## 4 In atoms clustered on an α-cristobalite SiO<sub>2</sub>(101) surface having 4.9 single surface hydroxyls (one OH per Si) per nm², non-reacted adsorption configuration
r2SCAN+rVV10 results
remark: this method missed its lab check; a larger cell may hold a lower, longer shape; the flat form isn't level
energy of the heaped or upright form less the flat-lying form: 0.40 eV

## amorphous silicon oxycarbide with 9% C and no H (modelled as Si42C10O64), one H2 molecule
transition-state theory on r2SCAN on r2SCAN+rVV10 geometries results
remark: not checked against measurements; the glass is a bond-switching model; uncertain by an order of magnitude or more; a real film may be far more permeable
lg P at 25 °C (permeability P in mol/(m·s·Pa), dilute permeant, median over 5 cells): -18.4
lg P at 200 °C (permeability P in mol/(m·s·Pa), dilute permeant, median over 5 cells): -16.5
lg P at 400 °C (permeability P in mol/(m·s·Pa), dilute permeant, median over 5 cells): -15.4
lg P at 900 °C (permeability P in mol/(m·s·Pa), dilute permeant, median over 5 cells): -14.3

## hydroxylated monoclinic HfO<sub>2</sub>(-111) surface (2.3 terminal OH/nm², 2.3 bridging OH/nm²), surface Hf atom (bonded to 6 O, and to N of the adsorbate; 1.8 Å below the adsorbate-free surface's top heavy atom) beside the adsorbed product of the step O-Hf(NMe2)3* → O-HfH(NMe2)2* + MeN=CH2 (earlier: Hf(NMe2)4 binds at O-H and loses NMe2 as HNMe2), surface coverage 0.76 nm⁻²
r2SCAN+rVV10 results
remark: the product may have lower forms
smallest bonded Hf–O distance: 2.09 Å
longest Hf–O bond length: 2.28 Å
Hf–N(ads) bond length: 2.39 Å

## HfAl<sub>3</sub> in I4/mmm, nitrogen on the aluminum site, D0_22-ordered, aluminum site at Wyckoff 2b
PBEsol results
remark: not checked against measurements
ΔE<sub>f</sub> relative to the most stable N site (Al-rich limit set by E<sub>f</sub> = 0 for a native defect): 1.41 eV
ΔE<sub>f</sub> relative to the most stable N site (Hf-rich limit set by E<sub>f</sub> = 0 for a native defect): 0.67 eV
ΔE<sub>f</sub> relative to the most stable N site (midpoint chemical potentials): 1.04 eV

## ZrO<sub>2</sub>/SiO<sub>2</sub>/Si(001), model's 2 Si atoms bonded to three Si and one H in the Si in a stack
PBEsol on HSE06 geometries results
remark: atoms' shifts narrowly missed their lab check; one small model of the interface; the frozen core made Si's shifts 12% too large in test molecules
average initial-state binding-energy shift ΔE<sub>B</sub> of the Si 2p level from its mean in the silicon interior: -0.12 eV
min. initial-state Si 2p CLS (vs. Si interior average): -0.22 eV
highest Si 2p core-level binding-energy shift without final-state effects, measured from the mean line inside the silicon: -0.02 eV

## a bilayer of α-In2Se3 (fourfold side up) on α-In2Se3 (fourfold side down) in AbBcA AcBbA stacking, at +2% biaxial strain, sites lettered from the bottom, anions in capitals
r2SCAN+rVV10 results
remark: not checked against measurements
stacking energy with respect to AbBcA BaCcB: 111.91 meV per unit cell
vertical distance between the nearest atomic planes of adjacent layers: 3.910 Å

## wurtzite AlN with Ca on 16.7% of the cation sites and Si on 16.7% of the cation sites, (0001) film at +1% biaxial strain, one quasi-random Al32Ca8Si8N48 cell, single domain
LDA results
remark: the same calculation in r2SCAN+rVV10 missed its lab check
out-of-plane d<sub>33</sub>,f of a substrate-clamped film: 5.56 pm/V

## O_i in a supercell of m-HfO<sub>2</sub>(001) between TaC(001) electrode slabs, host: monoclinic HfO<sub>2</sub>, distance from electrode surface plane: 7.9 Å at interface 1, defects per unit area: 7.5×10¹³ cm⁻²
LAK results
remark: one site in one model; the defect moves or rebonds away from this site
charge state at the electrode Fermi level: -2 e
Bader electrons gained by the electrode from the defect: -0.84
Bader charge of the O atom: -1.36 e

## gaseous AlCl(NEtMe), name: chloro(ethylmethylamido)aluminium
binary-encounter-Bethe (BEB) theory on Hartree-Fock orbitals with an ωB97M-V threshold results
remark: not checked against measurements
electron collisional ionisation rate coefficient in a Maxwellian plasma with kT_e = 2 eV: 6.4e-16 m³/s
electron collisional ionisation rate coefficient in a Maxwellian plasma with kT_e = 3 eV: 4.2e-15 m³/s
electron collisional ionisation rate coefficient in a Maxwellian plasma with kT_e = 5 eV: 2.4e-14 m³/s
electron collisional ionisation rate coefficient in a Maxwellian plasma with kT_e = 10 eV: 1.2e-13 m³/s

## Al(dmap)(CH3) adsorbed on Cu(111), dmap: 1-dimethylamino-2-propoxide
rev-vdW-DF2 results
aluminum–nitrogen bond length in the adsorbate: 2.14 Å
longest C-N bond length in the adsorbate: 1.50 Å

## β-Ga2O3 in C2/m, B on Ga's site, on the 4i site with 4 O neighbours at a mean 1.85 Å, in the growth that favours it most, with chemical potentials relative to the elements of -1.44 eV for B and -0.17 eV for Ga
r2SCAN with HSE06 band edges + a polaron self-interaction correction results
remark: not checked against measurements
E<sub>form</sub> at the VBM (q = +1): 0.05 eV

## NH<sub>2</sub>/NH-terminated amorphous Si<sub>3</sub>N<sub>4</sub> (4.3 NH<sub>2</sub>/nm², 4.3 NH/nm²), tetrakis(dimethylamido)titanium adsorbed on a full inhibitor layer of acetic acid (bound by AcOH + NH2* → C2H3O2* + NH3; 4.3 per nm²), less one molecule per cell,, 1.16 nm² supercell
optB88-vdW//r2SCAN+rVV10 results
remark: not checked against measurements; one patch of a glass that a learned potential made; the slab has a lower form
ΔE<sub>ads</sub> for the molecularly adsorbed state (negative = stable): -1.08 eV

## Al-terminated CsCl-type NiAl(100) roughened by 0.25 monolayer of its own atoms on random lattice sites, averaged over 2 configurations, surface cell area 131 Å²
PBEsol + Boltzmann transport results
remark: the same calculation in r2SCAN missed its lab check on pure metals
drift-momentum loss fraction 1 − p on electron scattering (specular = 0): 0.740
(ρ<sub>film</sub> − ρ<sub>0</sub>)·t/2 for a thick film with two identical surfaces: 8.49 μΩ cm nm

## reaction NCl<sub>2</sub>(g) + e⁻ → NCl⁻(g) + Cl(g)
CCSD(T)//ωB97X-D3(BJ) results
remark: not checked against measurements
thermochemical reaction threshold ΔE(0 K): 1.22 eV

## free-standing (100) slab of polar orthorhombic (Pca21) Hf<sub>0.5</sub>Zr<sub>0.5</sub>O<sub>2</sub> with 8 cation layers, polar along c, Hf and Zr ordered in alternate layers, after adsorption of 2 H<sub>2</sub>O on each face of the 26 Å² cell
HSE06 on r2SCAN+rVV10 geometries results
remark: not checked against measurements; sensitive to the arrangement of H
vacuum-level shift on going from the negatively to the positively polarised face: -0.44 eV
IP − IP_bare (each from the bulk valence band edge and averaged over both faces): -1.67 eV

## diamond cubic Si, gallium-platinum pair (Ga<sub>Si</sub>–Pt<sub>Si</sub>), spin state with total moment 1 μB for defect charge 0 and 0 μB for defect charge -1
HSE06 + one-dimensional multiphonon theory results
remark: the spin is unsure; from an extrapolated curve; such values missed their lab check badly, and real capture can be far faster
electron-capture cross section of the 0 charge state at 300 K, direct multiphonon process: 2.8e-16 cm²
electron-capture cross section of the 0 charge state at 150 K, direct multiphonon process: 7.2e-17 cm²
electron-capture cross section of the 0 charge state at 450 K, direct multiphonon process: 4.2e-16 cm²
direct multiphonon electron capture coefficient at 300 K for the defect in charge state 0: 5.7e-09 cm³/s
E<sub>a</sub> of the electron capture cross section around 300 K, defect initially in charge state 0: 0.04 eV

## amorphous HfF4, ligand transfer F* + Hacac → acac* + HF, which hands acac to a top Hf atom (originally bonded to 6 F), 1.39 nm² cell
HSE06-D3(BJ)//r2SCAN+rVV10 results
remark: r2SCAN+rVV10 missed its lab check on barriers; a higher saddle may lie on the way; one site of one small amorphous model
reaction barrier with respect to the adsorbed reactant: 0.83 eV
relative energy of the transition state, with the separated reactants as zero: -0.86 eV
activation energy of the reverse reaction, measured from the adsorbed products: 0.17 eV
overall barrier height with desorption, max(E<sub>j</sub> − E<sub>i</sub>) for state j after state i: 0.87 eV

## Ru(0001), with a quarter layer of O in hcp hollows (2×2), O atom (bonded to 2 O) of intact adsorbed O3, coverage 0.99 per nm²
PBEsol ΔSCF on r2SCAN+rVV10 geometries results
remark: at best metastable, as a reacted form is lower
O 1s binding energy (referenced to the Fermi level, calibrated to one measured line): 532.38 eV

## Ta<sub>3</sub>N<sub>5</sub> in Cmcm, aluminum in an interstitial position
r2SCAN with HSE06 band edges + a hydrogenic model with r2SCAN's band mass results
remark: a lower state may be missing
trap level E<sub>t</sub> − E<sub>v</sub> (2+/3+): 2.24 eV
trap depth E<sub>c</sub> − E<sub>t</sub> (2+/3+): 0.03 eV
trap level E<sub>t</sub> − E<sub>v</sub> (+/2+): 2.26 eV
trap depth E<sub>c</sub> − E<sub>t</sub> (+/2+): 0.01 eV
trap level E<sub>t</sub> − E<sub>v</sub> (0/+): 2.27 eV
trap depth E<sub>c</sub> − E<sub>t</sub> (0/+): 0.00 eV

## dissociation of adsorbed CH<sub>3</sub>CH(CH<sub>3</sub>)NCCH<sub>3</sub> into CH<sub>3</sub>C(CH<sub>3</sub>)NCCH<sub>3</sub>* and H* on Al-terminated θ-CuAl<sub>2</sub>(001)
RPBE//rev-vdW-DF2 results
activation energy from the adsorbed reactant: 0.93 eV

## Ca adatom on free-standing 1H-MoS<sub>2</sub> monolayer with a MoS_3 vacancy cut from the upper face, one Mo removed with three of its S neighbours, adatom arriving from the upper side, at its relaxed position
r2SCAN+rVV10 results
atoms-in-molecules (AIM) charge on Ca: 1.43 e
atomic moment of calcium by Hirshfeld analysis: 0.00 Bohr magnetons
M<sub>tot</sub>: 0 Bohr magnetons
shortest Ca–S interatomic distance: 2.55 Å
shortest Ca–Mo interatomic distance: 3.09 Å

## gaseous Co(SiH3)(CO)2⁻, doublet, anion of: dicarbonyl(silyl)cobalt
ωB97X-D3(BJ) results
vibrational zero-point energy: 1.057 eV

## atomic I adsorbed on Si/Ti-terminated C54-TiSi2(131) (axes a < b < c)
r2SCAN+rVV10//rev-vdW-DF2 results
remark: the same calculation in rev-vdW-DF2 missed its lab check on binding energies
Gibbs adsorption energy within the harmonic approximation at 200 °C and 10 Pa: -2.25 eV
Gibbs adsorption energy within the harmonic approximation at 300 °C and 10 Pa: -2.05 eV
Gibbs adsorption energy within the harmonic approximation at 400 °C and 10 Pa: -1.84 eV

## Si(nPr)Cl3 adsorbed on Co(0001), with a full layer of H in fcc hollows, molecularly adsorbed at 1.19 per nm²
rev-vdW-DF2 results
remark: not checked against measurements
adsorption energy, defined as E(adsorbate/surface) − E(surface) − E(free adsorbate): -0.55 eV